First-principles data

With r²SCAN ΔSCF on r²SCAN+rVV10 geometries, we obtain for a surface Co atom (bonded to 9 Co, and to Cl and Ge of the adsorbate; 0.1 Å above the adsorbate-free surface's top heavy atom; one of 2 alike) beside reacted GeCl4 (split into Ge (on Co) and 4 × Cl (on Co)) on clean Co(0001) surface (coverage 1.19 × 10¹⁴ cm⁻²) (remark: its lab check passed, but had no case like this; its calibration, in a metal, may not carry over; other products may be lower; about the mean of a spin-split line) a core-level Co 2p3/2 binding energy (from the Fermi level, calibrated to one measured line) of 778.27 eV.